First-principles data

With transition-state theory on r2SCAN+rVV10 with rev-vdW-DF2's prefactor, we obtain for an isolated Ir adatom on the bare RuAl(110) surface (remark: this method missed its lab check on barriers; the program warned about an electronic state; the slab's magnetism may be an artefact) a rate per path of hopping in the easiest direction (25 °C) of 12 s⁻¹, a rate per path of hopping in the easiest direction (100 °C) of 2200 s⁻¹, a rate per path of hopping in the easiest direction (250 °C) of 810000 s⁻¹ and a rate per path of hopping in the easiest direction (400 °C) of 2.2e+07 s⁻¹.
With transition-state theory on RPBE with r2SCAN+rVV10's prefactor, we obtain for a single Au atom adsorbed on Pt(111) (remark: the same calculation in r2SCAN+rVV10 missed its lab check on barriers) a rate per path of hopping in the easiest direction (25 °C) of 1.9e+09 s⁻¹, a rate per path of hopping in the easiest direction (100 °C) of 7.3e+09 s⁻¹ and a rate per path of hopping in the easiest direction (250 °C) of 3.4e+10 s⁻¹.
Calculations on a single W adatom on W(110) under 3% biaxial compressive strain with transition-state theory on PBEsol with r2SCAN+rVV10's prefactor (remark: not checked against measurements) yield a rate per path of hopping in the easiest direction (25 °C) of 0.00041 s⁻¹, a rate per path of hopping in the easiest direction (100 °C) of 0.57 s⁻¹, a rate per path of hopping in the easiest direction (250 °C) of 2100 s⁻¹ and a rate per path of hopping in the easiest direction (400 °C) of 210000 s⁻¹.
With transition-state theory on RPBE with r2SCAN+rVV10's prefactor, we obtain for a single Rh adatom on a (1×1) Rh monolayer on Ir(111) (remark: not checked against measurements; functionals disagree on its spin; the added element's arrangement is assumed; only a scale, as the barrier is under 3 kT) a rate per path of hopping in the easiest direction (250 °C) of 1.1e+11 s⁻¹ and a rate per path of hopping in the easiest direction (400 °C) of 2.1e+11 s⁻¹.
Calculations on a single Mg adatom on Ru(0001) with transition-state theory on r2SCAN+rVV10 (remark: this method missed its lab check on barriers; the program warned about an electronic state; only a scale, as the barrier is under 3 kT) yield a rate per path of hopping in the easiest direction (25 °C) of 1.9e+11 s⁻¹, a rate per path of hopping in the easiest direction (100 °C) of 3.2e+11 s⁻¹, a rate per path of hopping in the easiest direction (250 °C) of 5.6e+11 s⁻¹ and a rate per path of hopping in the easiest direction (400 °C) of 7.7e+11 s⁻¹.
Calculations on Cu/Ru(2 ML)/Rh(111) (single adatom, pseudomorphic film) with transition-state theory on r2SCAN+rVV10 with PBEsol's prefactor (remark: not checked against measurements; the slab's magnetism may be an artefact; the added element's arrangement is assumed) yield a rate per path of hopping in the easiest direction (25 °C) of 2.3e+10 s⁻¹ and a rate per path of hopping in the easiest direction (100 °C) of 5.6e+10 s⁻¹.
Calculations on a single Ru adatom on Co(0001) with 0.25 ML W substituted into the top layer with transition-state theory on r2SCAN+rVV10 with RPBE's prefactor (remark: not checked against measurements; functionals disagree on its spin; the added element's arrangement is assumed) yield a rate per path of hopping in the easiest direction (25 °C) of 1.9e+10 s⁻¹ and a rate per path of hopping in the easiest direction (100 °C) of 5.2e+10 s⁻¹.
With transition-state theory on PBEsol with r2SCAN+rVV10's prefactor, we obtain for a single Cu adatom on monolayer h-BN (remark: the same calculation in r2SCAN+rVV10 missed its lab check on barriers; only a scale, as the barrier is under 3 kT) a rate per path of hopping in the easiest direction (250 °C) of 1.2e+11 s⁻¹ and a rate per path of hopping in the easiest direction (400 °C) of 2.2e+11 s⁻¹.
With transition-state theory on r2SCAN+rVV10 with rev-vdW-DF2's prefactor, we obtain for a single H adatom on bare TiN(111), ending in Ti (remark: this method missed its lab check on barriers; the program warned about an electronic state; the slab's magnetism may be an artefact) a rate per path of hopping in the easiest direction (25 °C) of 7e+06 s⁻¹, a rate per path of hopping in the easiest direction (100 °C) of 1.3e+08 s⁻¹, a rate per path of hopping in the easiest direction (250 °C) of 4e+09 s⁻¹ and a rate per path of hopping in the easiest direction (400 °C) of 2.7e+10 s⁻¹.
Calculations on a single Cu adatom on Mo(110) with Cu in a quarter of its top layer with transition-state theory on RPBE with r2SCAN+rVV10's prefactor (remark: not checked against measurements; the added element's arrangement is assumed) yield a rate per path of hopping in the easiest direction (25 °C) of 2.8e+06 s⁻¹, a rate per path of hopping in the easiest direction (100 °C) of 4.4e+07 s⁻¹, a rate per path of hopping in the easiest direction (250 °C) of 1e+09 s⁻¹ and a rate per path of hopping in the easiest direction (400 °C) of 6e+09 s⁻¹.
With transition-state theory on PBEsol with r2SCAN+rVV10's prefactor, we obtain for a single Si adatom on Al(111) (remark: the same calculation in r2SCAN+rVV10 missed its lab check on barriers; only a scale, as the barrier is under 3 kT) a rate per path of hopping in the easiest direction (25 °C) of 1.5e+12 s⁻¹, a rate per path of hopping in the easiest direction (100 °C) of 1.8e+12 s⁻¹, a rate per path of hopping in the easiest direction (250 °C) of 2.4e+12 s⁻¹ and a rate per path of hopping in the easiest direction (400 °C) of 2.8e+12 s⁻¹.
Calculations on a single Ru adatom on bare WC(0001), ending in W with transition-state theory on RPBE with r2SCAN+rVV10's prefactor (remark: the same calculation in r2SCAN+rVV10 missed its lab check on barriers) yield a rate per path of hopping in the easiest direction (25 °C) of 61 s⁻¹, a rate per path of hopping in the easiest direction (100 °C) of 9200 s⁻¹, a rate per path of hopping in the easiest direction (250 °C) of 2.8e+06 s⁻¹ and a rate per path of hopping in the easiest direction (400 °C) of 6.6e+07 s⁻¹.
Calculations on a lone nickel adatom on monolayer MoS2 with transition-state theory on PBEsol with r2SCAN+rVV10's prefactor (remark: the same calculation in r2SCAN+rVV10 missed its lab check on barriers) yield a rate per path of hopping in the easiest direction (25 °C) of 0.0021 s⁻¹, a rate per path of hopping in the easiest direction (100 °C) of 2.6 s⁻¹, a rate per path of hopping in the easiest direction (250 °C) of 8900 s⁻¹ and a rate per path of hopping in the easiest direction (400 °C) of 800000 s⁻¹.
Calculations on a single Cu adatom on Cu(111) under 1.5% biaxial compressive strain with transition-state theory on RPBE with r2SCAN+rVV10's prefactor (remark: not checked against measurements; only a scale, as the barrier is under 3 kT) yield a rate per path of hopping in the easiest direction (25 °C) of 3.1e+11 s⁻¹, a rate per path of hopping in the easiest direction (100 °C) of 4.5e+11 s⁻¹, a rate per path of hopping in the easiest direction (250 °C) of 6.9e+11 s⁻¹ and a rate per path of hopping in the easiest direction (400 °C) of 8.7e+11 s⁻¹.
Calculations on a single Cu adatom on bare ZrN(100) with transition-state theory on RPBE with r2SCAN+rVV10's prefactor (remark: the same calculation in r2SCAN+rVV10 missed its lab check on barriers; the program warned about an electronic state; only a scale, as the barrier is under 3 kT) yield a rate per path of hopping in the easiest direction (25 °C) of 5e+11 s⁻¹, a rate per path of hopping in the easiest direction (100 °C) of 6.3e+11 s⁻¹, a rate per path of hopping in the easiest direction (250 °C) of 8.1e+11 s⁻¹ and a rate per path of hopping in the easiest direction (400 °C) of 9.4e+11 s⁻¹.
With transition-state theory on PBEsol with r2SCAN+rVV10's prefactor, we obtain for a single Ir adatom on bare GaN(10-10) (remark: the same calculation in r2SCAN+rVV10 missed its lab check on barriers; assumes that the spin changes freely along the path) a rate per path of hopping in the easiest direction (25 °C) of 0.024 s⁻¹, a rate per path of hopping in the easiest direction (100 °C) of 18 s⁻¹, a rate per path of hopping in the easiest direction (250 °C) of 32000 s⁻¹ and a rate per path of hopping in the easiest direction (400 °C) of 2.1e+06 s⁻¹.